DFT results

Crystal; Space group; Method; Result; expt.
Sn2Ta5V; P-4m2; r2SCAN + spin-orbit coupling; "magnetocrystalline anisotropy constant -1.85 MJ/m³; magneto-crystalline anisotropy energy E_MCA -1.7 meV per magnetic atom"; -
ScVRh4Ga2; P4/mmm; r2SCAN + spin-orbit coupling; "magnetocrystalline anisotropy constant -0.50 MJ/m³; magneto-crystalline anisotropy energy E_MCA -0.35 meV per magnetic atom"; -
CuIrNi4; C2/m; r2SCAN + spin-orbit coupling; "magnetocrystalline anisotropy constant 1.98 MJ/m³; magneto-crystalline anisotropy energy E_MCA 0.17 meV per magnetic atom; anisotropy field Ba 8.9 T; hardness parameter κ 2.82; theoretical maximum energy product 62 kJ/m³"; -
CoCrGaRu; F-43m; r2SCAN + spin-orbit coupling; "magnetocrystalline anisotropy constant -0.59 MJ/m³; magneto-crystalline anisotropy energy E_MCA -0.092 meV per magnetic atom"; -
CrMg2S8V3; R-3m; r2SCAN + spin-orbit coupling; "magnetocrystalline anisotropy constant 0.18 MJ/m³; magneto-crystalline anisotropy energy E_MCA 0.076 meV per magnetic atom; anisotropy field Ba 1.2 T; hardness parameter κ 1.22; theoretical maximum energy product 30 kJ/m³"; -
Ir4RhV5; P4/mmm; r2SCAN + spin-orbit coupling; "magnetocrystalline anisotropy constant 0.39 MJ/m³; magneto-crystalline anisotropy energy E_MCA 0.11 meV per magnetic atom; anisotropy field Ba 4.1 T; hardness parameter κ 2.94; theoretical maximum energy product 11 kJ/m³"; -
C3H7MnNO7; P212121; r2SCAN + spin-orbit coupling; "magnetocrystalline anisotropy constant 0.0019 MJ/m³; magneto-crystalline anisotropy energy E_MCA 0.0024 meV per magnetic atom"; -
Al5CoRu4; P4/mmm; r2SCAN + spin-orbit coupling; "magnetocrystalline anisotropy constant 0.061 MJ/m³; magneto-crystalline anisotropy energy E_MCA 0.049 meV per magnetic atom"; -
Al8Fe4Ti; I4/mmm; r2SCAN + spin-orbit coupling; "magnetocrystalline anisotropy constant -0.27 MJ/m³; magneto-crystalline anisotropy energy E_MCA -0.076 meV per magnetic atom"; -
GeMn3; Pm-3n; r2SCAN + spin-orbit coupling; "magnetocrystalline anisotropy constant -0.95 MJ/m³; magneto-crystalline anisotropy energy E_MCA -0.11 meV per magnetic atom"; GeMn3 (D0_22, I4/mmm): magnetic anisotropy constant 0.91 MJ/m³ (298 K)
Ti3VZn4; Pmmm; r2SCAN + spin-orbit coupling; "magnetocrystalline anisotropy constant 0.025 MJ/m³; magneto-crystalline anisotropy energy E_MCA 0.019 meV per magnetic atom"; -
C2Cr3Ga2Ti; P3m1; r2SCAN + spin-orbit coupling; "magnetocrystalline anisotropy constant -0.079 MJ/m³; magneto-crystalline anisotropy energy E_MCA -0.016 meV per magnetic atom"; -
Nb3Fe8In; P3m1; r2SCAN + spin-orbit coupling; "magnetocrystalline anisotropy constant -0.12 MJ/m³; magneto-crystalline anisotropy energy E_MCA -0.015 meV per magnetic atom"; -
Zr8Mn; I4/mmm; r2SCAN + spin-orbit coupling; "magnetocrystalline anisotropy constant -0.092 MJ/m³; magneto-crystalline anisotropy energy E_MCA -0.12 meV per magnetic atom"; -
Al5Fe; I4/mcm; r2SCAN + spin-orbit coupling; "magnetocrystalline anisotropy constant 0.024 MJ/m³; magneto-crystalline anisotropy energy E_MCA 0.014 meV per magnetic atom"; -
HfPd9V2; P4/mmm; r2SCAN + spin-orbit coupling; "magnetocrystalline anisotropy constant 0.027 MJ/m³; magneto-crystalline anisotropy energy E_MCA 0.015 meV per magnetic atom"; -